Computed values

tetragonal LiNaSe (#131)
functional: SCAN+rVV10
electron effective mass m*: 0.28 mₑ

LiTaRuPb (F-43m)
functional: MS2
calculated lowest direct band-gap energy E_dir: 1.482 eV

SrCa2F6 (P-31m)
functional: G0W0+BSE
remark: doubtful: differences from other cells or methods may come from unequal k-meshes, smearings or other settings
E_b (lowest direct exciton): 1.571 eV

monoclinic Mo2W2Te5Se3 (#6)
functional: r²SCAN+rVV10
formation energy per atom: -0.35 eV/atom

orthorhombic MoBiN3 (#63)
functional: r²SCAN+SOC
orientationally averaged effective hole mass (harmonic average): 0.850 mₑ

orthorhombic PtLi2O2 (#71)
functional: PBEsol
remark: without LO-TO splitting
highest-frequency Γ mode without LO–TO splitting: 600 1/cm

orthorhombic TiO2 (#59)
functional: AM05
remark: doubtful: it relaxed to a cell whose proportions differ from the given one's by over 8%
calculated E_g: 2.99 eV
experimental value: TiO2 (phase not stated): band gap = 3.0 eV (bulk)

cubic PdSrF6 (#225)
functional: r²SCAN
volume per atom: 19.9 Å³/atom

cubic GaPt6Sb (#225)
functional: PBEsol
electronic DOS in a window of about ±0.2 eV centered on the Fermi energy: 0.425 states/eV per atom
isotropic shear modulus μ (Hill approximation): 62.64 GPa
VRH-averaged elastic modulus E: 172.5 GPa
stiffness matrix element C11: 297.9 GPa
stiffness matrix element C12: 202.2 GPa
stiffness matrix element C44: 74.98 GPa

cubic CuAuTiMg (#216), constrained to the MgTiAuAg lattice
functional: TM
calculated E_g: 0.00 eV

orthorhombic SiGe7 (#25)
functional: optB88-vdW
volume per atom: 23.9 Å³/atom

tetragonal Ga2AgLiS4 (#82)
functional: PET-MAD-S 1.6 (machine-learned potential)
volume per atom: 20.8 Å³/atom

tetragonal Ca2SrBaP2O (#107)
functional: PBEsol
min. optical phonon freq. at Γ (imag. as negative): 80.33 1/cm

CoPtSi4 (P4/mmm), at 6 GPa
functional: WC
electronic DOS in a window of about ±0.2 eV centered on the Fermi energy: 0.204 states/eV per atom

CsNO3 (R32)
functional: LDA
electron effective mass m*: 1.45 mₑ

K3InI4 (I4/mmm)
functional: PBEsol
min. optical phonon freq. at Γ (imag. as negative): 19.04 1/cm
average electronic part of the relative permittivity: 4.020
directionally averaged long-wavelength refractive index: 2.005